When a regular As-As bond with added H and OH near the interface of Al2O3 on As-terminated In0.5Ga0.5As(001) (depth 1.2 Å in the In$_{0.5}$Ga$_{0.5}$As, upper As-terminated (001) face against Al$_{2}$O$_{3}$, interface 1) is calculated with HSE06 hybrid DFT (remark: one site in one model; one charge is only metastable; a lower structure may be missing; includes a wider rearrangement of the stack; this method missed its lab check), the 0/-1 CTL relative to the In$_{0.5}$Ga$_{0.5}$As VBM is 2.14 eV and the 0/-2 CTL relative to the In$_{0.5}$Ga$_{0.5}$As VBM is 1.23 eV.